Relaxed structures from a DFT study of interstitial O at the Ga core of the perfect 60° dislocation in GaAs (F-43m)

They can include metastable forms and reference structures, such as a clean host or a free molecule. Learned potentials proposed many of the starting structures, and made any amorphous part.

The defect in the dipole's cell (As288Ga288O, charge +2), relaxed in r2SCAN:
577
Lattice="18.9511 -19.7375 -0.8986 22.6495 19.7375 0.508 0 0 16.0337" pbc="T T T"
As 23.009 -3.714 0.001
Ga 18.334 -2.878 -0.015
Ga 25.319 -2.882 0
Ga 23.182 -6.179 0.134
As 16.092 -3.751 0.078
As 20.647 -16.858 0.214
Ga 23.026 -16.024 0.208
As 23.191 -13.558 0.238
As 25.608 -10.277 0.228
Ga 20.93 -9.456 0.221
As 20.873 -6.994 0.158
As 27.956 -6.929 0.2
Ga 16.269 -6.193 0.22
As 30.334 -3.456 0.168
Ga 16.116 -16.039 0.279
As 16.274 -13.583 0.337
Ga 25.556 -12.767 0.25
Ga 18.58 -12.743 0.27
As 18.624 -10.286 0.27
Ga 27.955 -9.446 0.266
Ga 30.301 -6.011 0.264
Ga 14.072 -9.481 0.39
As 14.012 -7.058 0.391
Ga 11.644 -3.011 0.41
As 11.137 -0.639 0.382
As 11.787 -10.289 0.522
Ga 32.857 -2.747 0.508
Ga 9.477 -6.365 0.624
As 7.163 -7.046 0.732
As 40.447 -0.441 0.657
Ga 35.86 0.446 0.728
As 9.471 -3.984 0.752
As 33.398 -0.305 0.801
Ga 5.172 -2.852 0.882
As 36.448 2.866 0.86
Ga 1.209 0.443 1.045
Ga 32.209 3.953 1.026
Ga 34.449 7.043 0.975
As 5.708 -0.437 1.076
Ga 8.131 0.336 1.069
As 8.821 2.746 1.139
As 32.136 6.346 1.081
As 29.926 3.218 1.217
As 11.315 6.001 1.248
Ga 27.551 7.093 1.243
Ga 29.815 10.284 1.171
Ga 11.355 3.452 1.263
Ga 13.651 6.92 1.323
As 13.658 9.44 1.271
As 27.518 9.509 1.262
Ga 16.003 10.263 1.345
As 16.068 12.75 1.35
Ga 25.33 13.593 1.346
Ga 25.452 3.735 1.426
As 18.404 6.15 1.406
As 25.311 6.183 1.357
Ga 20.71 6.98 1.404
As 20.668 9.442 1.377
Ga 22.972 10.28 1.354
As 23.028 12.739 1.384
Ga 18.426 13.55 1.396
As 25.506 16.045 1.427
As 14.443 -0.538 1.54
As 16.251 2.835 1.459
As 23.211 2.859 1.503
Ga 18.555 3.684 1.489
As 18.631 16.015 1.456
Ga 21.002 16.86 1.467
As 28.121 -0.466 1.693
As 21.349 -0.442 1.733
Ga 16.675 0.389 1.661
Ga 23.605 0.418 1.707
As 19.513 -3.716 2.012
Ga 21.793 -2.883 1.974
Ga 29.879 1.008 2.035
As 26.599 -3.676 2.057
Ga 14.93 -2.92 2.063
Ga 28.968 -2.838 2.119
Ga 19.54 -16.022 2.225
Ga 22.043 -12.735 2.242
As 22.094 -10.27 2.229
Ga 24.425 -9.459 2.222
As 17.421 -7.011 2.226
As 24.386 -6.984 2.156
Ga 19.701 -6.172 2.153
Ga 26.715 -6.154 2.183
As 17.207 -16.882 2.267
As 19.713 -13.563 2.268
As 29.119 -10.322 2.29
Ga 17.488 -9.459 2.278
As 31.479 -6.896 2.302
Ga 15.187 -12.728 2.355
As 15.203 -10.293 2.382
Ga 12.874 -6.261 2.411
Ga 33.859 -6.14 2.448
As 12.745 -3.849 2.397
Ga 10.643 -9.516 2.547
As 34.037 -3.658 2.489
As 10.615 -7.119 2.603
Ga 36.47 -2.87 2.567
As 37.017 -0.441 2.667
Ga 39.382 0.419 2.664
Ga 6.074 -6.204 2.759
Ga 8.461 -3.088 2.796
As 6.16 -3.774 2.864
Ga 35.475 3.793 2.892
Ga 32.792 0.71 2.987
As 33.179 3.105 3.04
As 35.546 6.215 2.962
As 9.045 -0.722 3.096
As 2.273 -0.411 3.051
Ga 4.649 0.44 3.079
As 5.204 2.866 3.11
Ga 7.652 3.623 3.137
Ga 30.996 7.122 3.104
As 7.76 6.113 3.161
As 28.698 6.367 3.242
Ga 10.14 6.888 3.231
As 30.967 9.523 3.154
As 12.666 2.707 3.306
Ga 28.752 3.975 3.262
Ga 12.489 10.312 3.255
Ga 26.391 10.311 3.287
As 26.425 12.747 3.335
Ga 13.145 0.242 3.423
As 26.611 2.897 3.425
Ga 14.987 3.637 3.42
As 14.878 6.121 3.352
As 21.882 6.157 3.414
Ga 17.205 6.963 3.397
Ga 24.161 7.006 3.366
As 17.18 9.44 3.361
As 24.111 9.456 3.352
Ga 19.507 10.261 3.382
As 19.573 12.728 3.401
Ga 21.9 13.564 3.398
Ga 24.434 16.894 3.445
O 30.938 0.558 3.456
As 19.765 2.856 3.518
Ga 22.042 3.7 3.495
As 22.101 16.024 3.467
As 17.895 -0.443 3.712
Ga 20.159 0.41 3.704
Ga 27.002 0.45 3.716
As 24.777 -0.443 3.757
As 23.008 -3.713 4.008
Ga 18.335 -2.876 3.994
Ga 25.317 -2.877 4.014
Ga 23.182 -6.176 4.143
As 16.094 -3.749 4.087
As 20.646 -16.858 4.225
Ga 23.026 -16.024 4.218
As 23.191 -13.557 4.247
As 25.609 -10.275 4.237
Ga 20.932 -9.453 4.23
As 20.873 -6.992 4.166
As 27.963 -6.924 4.21
Ga 16.272 -6.19 4.229
As 30.364 -3.444 4.191
Ga 16.138 -16.031 4.287
As 16.285 -13.579 4.346
Ga 25.556 -12.765 4.259
Ga 18.587 -12.739 4.279
As 18.627 -10.283 4.279
Ga 27.957 -9.443 4.276
Ga 30.309 -5.998 4.277
Ga 14.075 -9.475 4.399
As 14.014 -7.053 4.4
Ga 11.643 -3.01 4.419
As 11.136 -0.638 4.39
As 11.79 -10.279 4.53
Ga 32.941 -2.768 4.498
Ga 9.476 -6.364 4.634
As 7.163 -7.046 4.741
As 40.43 -0.433 4.68
Ga 36.079 0.427 4.726
As 9.47 -3.983 4.761
As 33.763 -0.413 4.834
Ga 5.172 -2.852 4.891
As 36.488 2.869 4.868
Ga 34.452 7.056 4.983
As 5.709 -0.437 5.086
Ga 8.132 0.337 5.078
Ga 1.199 0.443 5.061
As 8.821 2.746 5.147
Ga 32.122 4.008 5.065
As 32.135 6.389 5.09
As 29.88 3.182 5.215
Ga 29.816 10.284 5.182
Ga 11.355 3.453 5.272
As 11.315 6.001 5.257
Ga 13.651 6.92 5.332
Ga 27.554 7.096 5.279
As 13.658 9.44 5.281
As 27.518 9.512 5.282
Ga 30.43 0.822 5.39
Ga 25.455 3.736 5.419
As 18.404 6.15 5.415
As 25.313 6.185 5.365
Ga 20.71 6.98 5.412
As 20.669 9.442 5.387
Ga 16.002 10.265 5.356
Ga 22.972 10.28 5.364
As 23.028 12.739 5.394
As 16.065 12.753 5.365
Ga 18.423 13.553 5.408
Ga 25.33 13.594 5.354
As 25.505 16.046 5.436
As 14.442 -0.537 5.548
As 16.251 2.835 5.467
As 23.214 2.859 5.513
Ga 18.555 3.685 5.498
As 18.627 16.019 5.474
Ga 20.999 16.866 5.48
As 28.326 -0.334 5.698
Ga 16.675 0.389 5.67
Ga 23.617 0.417 5.736
As 21.357 -0.44 5.75
As 19.515 -3.714 6.022
Ga 21.796 -2.881 5.983
As 26.605 -3.655 6.057
Ga 14.929 -2.92 6.072
Ga 28.942 -2.745 6.086
Ga 19.542 -16.02 6.239
As 22.097 -10.266 6.237
Ga 24.428 -9.452 6.23
As 17.421 -7.012 6.234
As 24.392 -6.976 6.163
Ga 19.702 -6.171 6.162
Ga 26.721 -6.136 6.186
As 17.211 -16.882 6.282
As 19.715 -13.562 6.278
Ga 22.044 -12.732 6.252
As 29.119 -10.322 6.299
Ga 17.487 -9.46 6.287
As 31.479 -6.896 6.313
Ga 15.181 -12.733 6.36
As 15.202 -10.296 6.389
Ga 12.873 -6.261 6.42
As 12.744 -3.849 6.405
Ga 33.857 -6.139 6.47
As 34.024 -3.66 6.535
Ga 10.641 -9.517 6.557
As 10.615 -7.119 6.613
Ga 36.46 -2.871 6.589
As 37.035 -0.447 6.75
Ga 39.391 0.417 6.717
Ga 32.509 0.685 6.667
Ga 6.074 -6.203 6.769
Ga 8.461 -3.087 6.805
As 6.16 -3.773 6.873
Ga 35.445 3.78 6.878
As 33.163 3.043 6.993
As 35.54 6.205 6.962
As 9.045 -0.722 7.106
As 2.272 -0.411 7.063
Ga 4.649 0.44 7.088
As 5.204 2.866 7.12
Ga 7.652 3.623 7.146
Ga 30.991 7.126 7.119
Ga 28.759 3.915 7.225
As 7.76 6.113 7.17
Ga 10.14 6.889 7.24
As 30.965 9.526 7.169
As 12.666 2.708 7.315
As 28.711 6.324 7.261
Ga 12.489 10.313 7.264
Ga 26.389 10.317 7.3
As 26.424 12.751 7.346
Ga 13.144 0.242 7.431
As 26.598 2.919 7.435
Ga 14.987 3.637 7.428
As 14.878 6.121 7.361
As 21.88 6.159 7.422
Ga 17.205 6.963 7.405
Ga 24.16 7.004 7.373
As 17.18 9.44 7.371
As 24.112 9.456 7.361
Ga 19.508 10.261 7.391
As 19.572 12.728 7.411
Ga 21.9 13.565 7.407
As 19.766 2.856 7.526
Ga 22.043 3.702 7.5
As 22.101 16.025 7.476
Ga 24.434 16.893 7.455
As 17.894 -0.443 7.721
Ga 20.157 0.409 7.713
Ga 27.106 0.507 7.657
As 24.866 -0.419 7.757
As 23.018 -3.702 8.016
Ga 18.335 -2.877 8.002
Ga 25.328 -2.861 8.014
Ga 23.187 -6.169 8.15
As 16.093 -3.751 8.095
As 20.649 -16.858 8.237
Ga 23.028 -16.023 8.228
As 25.609 -10.274 8.245
Ga 20.932 -9.451 8.238
As 20.878 -6.988 8.174
As 27.96 -6.921 8.215
Ga 16.27 -6.192 8.237
As 30.331 -3.434 8.176
Ga 16.115 -16.039 8.29
As 23.192 -13.557 8.256
Ga 25.557 -12.764 8.268
Ga 18.581 -12.741 8.287
As 18.627 -10.284 8.287
Ga 27.956 -9.44 8.283
Ga 30.3 -5.988 8.278
As 16.276 -13.583 8.352
Ga 14.071 -9.481 8.406
As 14.012 -7.058 8.407
Ga 11.643 -3.01 8.428
As 11.135 -0.637 8.399
As 11.787 -10.291 8.537
Ga 32.86 -2.728 8.508
Ga 9.476 -6.364 8.643
As 40.452 -0.442 8.71
As 33.428 -0.292 8.709
Ga 35.866 0.444 8.704
As 7.162 -7.044 8.751
As 9.47 -3.983 8.769
Ga 5.171 -2.852 8.902
As 36.452 2.863 8.863
Ga 32.148 3.955 9.024
Ga 34.445 7.041 8.984
As 5.707 -0.437 9.097
Ga 8.13 0.336 9.088
Ga 1.211 0.443 9.08
As 32.134 6.347 9.087
As 8.82 2.746 9.156
As 29.905 3.122 9.196
Ga 29.814 10.287 9.193
Ga 11.355 3.452 9.281
As 11.315 6.001 9.265
Ga 13.65 6.921 9.341
Ga 27.558 7.091 9.273
As 13.658 9.441 9.29
As 27.519 9.508 9.288
Ga 25.447 3.74 9.431
As 18.404 6.151 9.424
As 25.313 6.188 9.374
Ga 20.71 6.981 9.421
As 20.668 9.443 9.396
Ga 16.003 10.263 9.368
Ga 22.972 10.28 9.372
As 16.067 12.75 9.378
As 23.028 12.739 9.403
Ga 18.425 13.55 9.42
Ga 25.33 13.594 9.366
As 25.505 16.046 9.447
As 16.251 2.835 9.475
As 23.21 2.858 9.519
Ga 18.555 3.685 9.505
As 18.627 16.015 9.489
Ga 21 16.86 9.492
As 14.441 -0.539 9.556
As 21.372 -0.438 9.748
As 28.278 -0.363 9.743
Ga 16.672 0.388 9.677
Ga 23.638 0.418 9.715
As 19.517 -3.713 10.029
Ga 21.798 -2.879 9.988
As 26.606 -3.657 10.064
Ga 14.929 -2.922 10.079
Ga 28.953 -2.773 10.113
Ga 30.257 0.907 10.091
Ga 19.531 -16.023 10.243
As 22.095 -10.267 10.245
Ga 24.427 -9.453 10.238
As 17.422 -7.011 10.242
As 24.391 -6.976 10.171
Ga 19.703 -6.17 10.169
Ga 26.719 -6.137 10.194
As 17.194 -16.886 10.283
As 19.71 -13.564 10.285
Ga 22.041 -12.734 10.259
As 29.119 -10.319 10.306
Ga 17.486 -9.46 10.294
As 31.476 -6.887 10.315
Ga 15.181 -12.731 10.368
As 15.201 -10.296 10.397
Ga 12.872 -6.264 10.428
As 12.744 -3.851 10.413
Ga 33.851 -6.12 10.468
As 34.008 -3.633 10.517
Ga 10.641 -9.522 10.562
As 10.614 -7.123 10.62
Ga 36.442 -2.861 10.589
As 36.941 -0.426 10.703
Ga 39.332 0.418 10.697
Ga 6.075 -6.205 10.779
Ga 8.462 -3.088 10.813
Ga 32.554 0.721 10.812
As 6.161 -3.775 10.882
Ga 35.459 3.785 10.887
As 33.169 3.076 11.01
As 35.539 6.208 10.97
As 9.047 -0.723 11.113
As 2.275 -0.412 11.08
Ga 4.651 0.44 11.102
As 5.205 2.866 11.13
Ga 30.999 7.111 11.113
Ga 7.653 3.624 11.155
Ga 28.763 3.92 11.2
As 7.761 6.114 11.178
Ga 10.14 6.891 11.248
As 30.967 9.514 11.172
As 12.666 2.707 11.323
As 28.714 6.324 11.259
Ga 12.488 10.319 11.27
Ga 26.392 10.31 11.308
Ga 13.145 0.241 11.44
As 26.602 2.914 11.438
Ga 14.987 3.636 11.436
As 14.878 6.12 11.369
As 21.881 6.157 11.43
Ga 17.205 6.963 11.415
Ga 24.161 7.005 11.381
As 17.18 9.44 11.381
As 24.112 9.455 11.37
Ga 19.507 10.261 11.4
As 19.572 12.728 11.422
As 26.426 12.745 11.354
Ga 21.9 13.563 11.417
As 19.765 2.856 11.534
Ga 22.041 3.7 11.508
As 22.1 16.023 11.49
Ga 24.432 16.894 11.465
As 17.895 -0.444 11.724
Ga 20.16 0.409 11.71
Ga 27.041 0.492 11.691
As 24.819 -0.435 11.77
As 23.013 -3.708 12.024
Ga 18.335 -2.877 12.009
Ga 25.322 -2.872 12.021
As 16.093 -3.751 12.103
As 20.638 -16.859 12.242
Ga 23.021 -16.024 12.235
Ga 20.931 -9.453 12.246
As 20.875 -6.991 12.183
As 27.959 -6.923 12.224
Ga 16.27 -6.193 12.245
Ga 23.184 -6.173 12.158
As 30.336 -3.441 12.198
Ga 16.119 -16.038 12.3
As 23.189 -13.558 12.263
Ga 25.555 -12.765 12.276
Ga 18.58 -12.742 12.295
As 18.625 -10.285 12.295
As 25.608 -10.275 12.253
Ga 27.955 -9.442 12.291
Ga 30.301 -5.997 12.289
As 16.275 -13.583 12.361
Ga 14.071 -9.482 12.415
As 14.012 -7.059 12.416
Ga 11.643 -3.013 12.435
As 11.137 -0.64 12.407
As 11.786 -10.29 12.546
Ga 32.872 -2.748 12.52
Ga 9.476 -6.368 12.65
As 40.403 -0.431 12.701
Ga 35.9 0.438 12.732
As 7.164 -7.053 12.759
As 9.47 -3.986 12.777
As 33.492 -0.326 12.779
Ga 5.174 -2.852 12.908
As 36.458 2.862 12.874
Ga 32.138 3.969 13.04
Ga 34.446 7.041 12.994
As 5.715 -0.438 13.104
Ga 8.136 0.337 13.095
Ga 1.182 0.443 13.081
As 32.132 6.356 13.099
As 8.823 2.747 13.164
As 29.898 3.121 13.189
Ga 29.817 10.276 13.199
Ga 11.357 3.453 13.289
As 11.315 6.002 13.273
Ga 13.651 6.922 13.348
Ga 27.563 7.076 13.281
As 13.658 9.443 13.295
As 27.522 9.497 13.296
Ga 25.451 3.74 13.436
As 18.404 6.148 13.431
As 25.313 6.186 13.383
Ga 20.709 6.978 13.429
As 20.669 9.44 13.403
Ga 16 10.272 13.373
Ga 22.972 10.278 13.38
As 23.03 12.736 13.411
As 16.061 12.763 13.38
Ga 18.42 13.559 13.425
Ga 25.331 13.594 13.371
As 16.251 2.834 13.483
As 23.212 2.859 13.527
Ga 18.554 3.683 13.513
As 18.614 16.027 13.491
As 25.509 16.045 13.453
Ga 20.988 16.866 13.498
As 14.443 -0.539 13.564
As 28.262 -0.37 13.748
Ga 16.675 0.387 13.683
Ga 23.603 0.416 13.724
As 21.348 -0.444 13.755
As 19.514 -3.716 14.038
Ga 21.795 -2.883 13.997
As 26.599 -3.664 14.074
Ga 14.928 -2.922 14.087
Ga 28.943 -2.782 14.123
Ga 30.25 0.896 14.056
Ga 24.426 -9.456 14.246
As 24.389 -6.98 14.18
Ga 19.701 -6.172 14.178
Ga 26.718 -6.145 14.204
As 17.191 -16.885 14.296
Ga 19.53 -16.023 14.254
As 19.709 -13.565 14.294
Ga 22.04 -12.735 14.268
As 22.094 -10.269 14.253
As 29.119 -10.321 14.314
Ga 17.485 -9.461 14.303
As 17.42 -7.013 14.251
As 31.477 -6.895 14.324
Ga 15.181 -12.732 14.378
As 15.2 -10.297 14.406
Ga 12.872 -6.264 14.436
As 12.744 -3.852 14.421
Ga 33.852 -6.124 14.482
As 34.005 -3.635 14.541
Ga 10.641 -9.523 14.572
As 10.614 -7.124 14.629
Ga 36.44 -2.863 14.603
As 36.934 -0.427 14.744
Ga 39.329 0.419 14.72
Ga 6.075 -6.205 14.784
Ga 8.462 -3.088 14.821
Ga 32.534 0.722 14.823
As 6.162 -3.775 14.889
Ga 35.467 3.786 14.898
As 33.176 3.068 15.009
As 35.538 6.208 14.981
As 9.047 -0.723 15.122
As 2.275 -0.413 15.07
Ga 4.651 0.44 15.101
As 5.205 2.866 15.134
Ga 31 7.106 15.129
Ga 7.653 3.623 15.162
Ga 28.762 3.894 15.216
As 7.76 6.113 15.186
As 30.966 9.509 15.184
As 12.667 2.707 15.331
As 28.717 6.305 15.271
Ga 10.14 6.889 15.256
Ga 12.489 10.313 15.279
Ga 26.389 10.315 15.308
Ga 13.146 0.241 15.448
Ga 14.987 3.636 15.445
As 14.878 6.121 15.376
As 21.88 6.157 15.438
Ga 17.205 6.963 15.42
Ga 24.159 7.003 15.39
As 17.18 9.44 15.384
As 24.112 9.454 15.378
Ga 19.507 10.26 15.406
As 19.573 12.727 15.423
As 26.425 12.749 15.359
Ga 21.901 13.563 15.421
As 19.765 2.855 15.543
As 26.595 2.909 15.453
Ga 22.042 3.701 15.517
As 22.102 16.022 15.487
Ga 24.435 16.892 15.469
As 17.891 -0.445 15.734
Ga 20.153 0.408 15.724
Ga 26.99 0.483 15.67
As 24.781 -0.448 15.767
